Simulation summary

- CaRe4B4 [P42/n, no. 86], gap: HSE06: PBEsol, with independent particles thickness giving an optical density (OD) of 3 at a wavelength of 193 nm 50 nm, n (film, λ = 193 nm) 1.93, k (film, λ = 193 nm) 2.11
- Ni4Be3Si2 [R-3m], (0001) surface, no spin: GGA-PBEsol surface energy per unit area 1.87 J/m²
- hafnium oxysulfide [Pnma, no. 62]: HSE calculated minimum direct energy gap 3.43 eV
- Ra3GaN3 [P63/m]: HSE calculated minimum direct energy gap 0.59 eV, calculated energy gap including spin-orbit interaction 0.48 eV
- PtVF8 [Pmna, no. 53]: r²SCAN+U+rVV10 crystal density 5.55 g cm⁻³, energy above the convex hull of competing phases 43 meV per atom
- Mn2Fe3Ga3 [Cmmm]: r²SCAN enthalpy of formation -0.13 eV atom⁻¹
- Mg3MoO6 [R3, no. 146]: r²SCAN bulk modulus B 150 GPa
- Sc3Nb4C3N4 [R-3m, no. 166], spin-orbit: if heavy: isotropic Eliashberg theory in r²SCAN isotropic Eliashberg T_c (r2SCAN, SOC-corrected where applicable) 12.8 K
- BiAsO2S [P21/c, no. 14]: r²SCAN+D4 volume per atom 19.0 Å³/atom
- MoTcSi [Pnma, no. 62]: r²SCAN volume per atom 14.3 Å³/atom
- TaPtAl [F-43m, no. 216], temperature: 300: Boltzmann equation in the hybrid HSE06 direction-averaged lattice thermal conductivity κ_lat at 300 K from the HSE06 phonon BTE 62.39 W/m·K, smallest eigenvalue of κ_lat (HSE06, phonon BTE, T = 300 K) 62.39 W/m·K, ratio of maximum to minimum directional lattice thermal conductivity at 300 K from the Boltzmann transport equation with HSE06 1.00, average phonon broadening relative to mode frequency at 300 K from the BTE with the HSE06 hybrid functional 0.18 %, off-diagonal share of the lattice thermal conductivity at 300 K in an HSE06 BTE calculation 0.13 %
- InAl4As5 [C2221]: r²SCAN+rVV10 crystal density 4.19 g cm⁻³, energy above the convex hull of competing phases 4 meV per atom, E_coh 3.85 eV atom⁻¹